Calculations on the reaction Ge-Ge + HCl → Ge-Cl + H-Ge of one molecule with one Ge-Ge bond in amorphous GeSe (at one 2.58 Å bond picked for a low transition state, with the attacked Ge bonded to 3 Se and 1 Ge, and the leaving Ge to 1 Se and 2 Ge at angles of 93° and 97° to the bond) with PBE0-D3(BJ) on r2SCAN+rVV10 geometries (remark: not checked against measurements; a learned potential made the glass) yield a reactant complex energy with respect to the isolated molecule and the empty glass of 0.29 eV. Calculations on the reaction Si-N + H2S → Si-SH + H-N of one molecule with one Si-N bond in amorphous SiOCN (hydrogen content 11 at.%, cell composition Si40O40N18C10H14) (at one 1.74 Å bond picked for a low transition state, with the attacked Si bonded to 1 O, 1 N and 2 C, and the leaving N to 1 H and 2 Si at angles of 113° and 121° to the bond) with r2SCAN on r2SCAN+rVV10 geometries (remark: not checked against measurements; the glass is a bond-switching model) yield a reactant complex energy with respect to the isolated molecule and the empty glass of -0.10 eV. Calculations on the reaction Si-O + HCl → Si-Cl + H-O of one molecule with one Si-O bond in amorphous Si4O5N2 network (single site chosen for a low-energy transition state: bond length 1.63 Å, Si under attack with 3 O and 1 N neighbors, departing O with 2 Si neighbors and a bond angle of 131°) with r2SCAN on r2SCAN+rVV10 geometries (remark: not checked against measurements; a learned potential made the glass) yield a reactant complex energy with respect to the isolated molecule and the empty glass of -0.15 eV. With r2SCAN+rVV10, we obtain for the reaction Si-C + HBr → Si-Br + H-C of one molecule with one Si-C bond in hydrogenated amorphous silicon-carbon alloy (a-SiC:H) with 42 at.% H (model composition Si40C44H60) (at a single 1.88 Å bond chosen to give a low transition state, with the attacked Si bonded to 3 C and 1 Si and the departing C bonded to 2 H and 2 Si at 111°, 111° and 112° to the bond) (remark: not checked against measurements; the glass is a bond-switching model) a reactant complex energy with respect to the isolated molecule and the empty glass of -0.29 eV.